DFT results

Formula & Space group & Theory & Remark & Heat of formation [eV atom⁻¹] \\
\hline
indium tin antimonide In₂SnSb & R3m, no. 160 & r²SCAN+SOC & doubtful: it includes the strain energy of another functional's geometry & 0.06 \\